DFT results

Within harmonic transition-state theory on RPBE//rev-vdW-DF2, CH3CH(CH3)OH(ads) → CH3CH(CH2)OH(ads) + H(ads) on Ru(0001) at a PhEt precoverage of 1.3 nm⁻² (1.59 nm² cell, PhEt: ethylbenzene) (remark: may be too fast, as any rise to the separated fragments isn't counted; the reactant is unbound in this method, so this means little) is found to have a log10 of the rate constant of the forward reaction in s⁻¹ at 200 °C of 3.5, a log10 of the rate constant of the forward reaction in s⁻¹ at 300 °C of 5.1 and a log10 of the rate constant of the forward reaction in s⁻¹ at 400 °C of 6.2.
Within harmonic transition-state theory on r2SCAN+rVV10//rev-vdW-DF2, the reaction CHCHCCHCO* → CHCHCCH* + CO* on Ir(100) (remark: the same calculation in rev-vdW-DF2 missed its lab check on barriers) is found to have a log10 of the rate constant of the forward reaction in s⁻¹ at 200 °C of 10.0, a log10 of the rate constant of the forward reaction in s⁻¹ at 300 °C of 10.5, a log10 of the rate constant of the forward reaction in s⁻¹ at 400 °C of 10.9 and a log10 of the backward rate constant in site⁻¹ s⁻¹ at 300 °C and unit coverages of 0.2.
the dissociation of adsorbed BH2F into adsorbed BH2 and F on Rh(100) was studied in harmonic transition-state theory on r2SCAN+rVV10//rev-vdW-DF2 (remark: the same calculation in rev-vdW-DF2 missed its lab check on barriers; the path may rise further; only an estimate, as no saddle converged; further bonds break past the saddle), where its log10 of the rate constant of the forward reaction in s⁻¹ at 200 °C equals 12.0, its log10 of the rate constant of the forward reaction in s⁻¹ at 300 °C equals 12.0, its log10 of the rate constant of the forward reaction in s⁻¹ at 400 °C equals 12.0, its log10 of the backward rate constant in site⁻¹ s⁻¹ at 300 °C and unit coverages equals -3.4 and its log10 of the probability of reaction per surface impingement from the gas at 300 °C equals -0.6.
Within harmonic transition-state theory on rev-vdW-DF2, dissociation of adsorbed Mo(cyclo[CCHCHCHCHCH])(CO)3 into Mo(CO)3* and cyclo[CCHCHCHCHCH]* on Mo(110) (remark: this method missed its lab check on barriers; an adsorbate's ring lies on the surface, and has nearly left its metal) is found to have a log10 of the rate constant of the forward reaction in s⁻¹ at 200 °C of 7.5, a log10 of the rate constant of the forward reaction in s⁻¹ at 300 °C of 8.3 and a log10 of the rate constant of the forward reaction in s⁻¹ at 400 °C of 8.8.
the reaction AlH(MeCp)* → Al(MeCp)* + H* on Al-terminated D023-ZrAl3(110) was studied in harmonic transition-state theory on r2SCAN+rVV10//rev-vdW-DF2 (remark: the same calculation in rev-vdW-DF2 missed its lab check on barriers), where its log10 of the rate constant of the forward reaction in s⁻¹ at 200 °C equals 11.2, its log10 of the rate constant of the forward reaction in s⁻¹ at 300 °C equals 11.5, its log10 of the rate constant of the forward reaction in s⁻¹ at 400 °C equals 11.8 and its log10 of the backward rate constant in site⁻¹ s⁻¹ at 300 °C and unit coverages equals 11.3.
Within harmonic transition-state theory on r2SCAN+rVV10//rev-vdW-DF2, the decomposition of COH* into CO* and H* over the Mo/Si-terminated (110) facet of MoSi2 in its tetragonal phase (remark: the same calculation in rev-vdW-DF2 missed its lab check on barriers) is found to have a log10 of the rate constant of the forward reaction in s⁻¹ at 200 °C of 3.2, a log10 of the rate constant of the forward reaction in s⁻¹ at 300 °C of 4.9, a log10 of the rate constant of the forward reaction in s⁻¹ at 400 °C of 6.1 and a log10 of the backward rate constant in site⁻¹ s⁻¹ at 300 °C and unit coverages of -3.4.
Within harmonic transition-state theory on rev-vdW-DF2, the reaction NiCp(NO)* → Ni(Cp)* + NO* on Al/Ni-terminated NiAl(110) precovered with 4.3 C2H5 per nm² (cell cross-section 0.94 nm^2) (remark: this method missed its lab check on clean surfaces' barriers; the layer rearranges into a higher form than its reference, and a lower one may exist; the barrier may be too high, as the path starts above the reactants' lowest state; may be too fast, as any rise to the separated fragments isn't counted) is found to have a log10 of the rate constant of the forward reaction in s⁻¹ at 200 °C of 5.0, a log10 of the rate constant of the forward reaction in s⁻¹ at 300 °C of 6.4 and a log10 of the rate constant of the forward reaction in s⁻¹ at 400 °C of 7.5.
Within harmonic transition-state theory on optB88-vdW//rev-vdW-DF2, the elementary step Al(Me-amd)(C2H5)2* → Al(C2H5)2* + Me-amd* on the Al/Ru-terminated RuAl (110) facet (Me-amd: N,N'-dimethylacetamidinate) (remark: the same calculation in rev-vdW-DF2 missed its lab check on barriers) is found to have a log10 of the rate constant of the forward reaction in s⁻¹ at 200 °C of 10.2, a log10 of the rate constant of the forward reaction in s⁻¹ at 300 °C of 10.7, a log10 of the rate constant of the forward reaction in s⁻¹ at 400 °C of 11.1, a log10 of the backward rate constant in site⁻¹ s⁻¹ at 300 °C and unit coverages of 9.1 and a log10 of the probability of reaction per surface impingement from the gas at 300 °C of 0.0.